Calculated properties

Ba2Mg2Ga (C2/c, no. 15), (010)-oriented surface, slab thickness = 11.1 Å by r²SCAN -> electron work function 2.99 eV
Mn2FeGa, (110) thin film, thickness ≈ 8 Å, Sn substituted for the outermost Ga by PBEsol (remark: doubtful: the cells may be in different spin or electronic states, so their differences needn't come from the stated change) -> electron work function 4.59 eV
ScNi2Zn (P4/mmm, no. 123), (110)-oriented surface, slab thickness = 4.4 Å by PBEsol -> electron work function 4.03 eV
Sc6Ga2N (Fm-3m, no. 225), (111)-oriented surface, slab thickness = 20.1 Å by PBEsol -> electron work function 3.83 eV
Ca4Pd2N (I4/mmm, no. 139), (100)-oriented surface, slab thickness = 4.7 Å by r²SCAN -> electron work function 2.65 eV
BaSrPtGe (R3m), (11-20) surface, 4.4 Å film by r2SCAN+SOC -> electron work function 2.71 eV
Nb5Pd4Au (P4/mmm, no. 123), (110)-oriented surface, slab thickness = 5.9 Å by r2SCAN+SOC -> electron work function 4.27 eV
Ir8Rh, (100) thin film, around 8 Å thick, {110} surface in the parent cubic setting, substitutional Ni on the outermost Ir sites by vdW-DF-cx -> electron work function 4.77 eV
Mg2Zr2Ti (I4/mmm, no. 139), (110)-oriented surface, slab thickness = 8.5 Å by LDA -> electron work function 3.80 eV
SrPdP (P6_3/mmc, no. 194), (11-20)-oriented surface, slab thickness = 6.1 Å by r2SCAN+SOC -> electron work function 3.25 eV
YSc2Sb3 (I4/mmm), (100) surface, 8.4 Å film by HSE06 -> electron work function 4.07 eV
Hf4AuZnN2 (P-6m2, no. 187), (11-20)-oriented surface, slab thickness = 4.8 Å by PBEsol -> electron work function 3.66 eV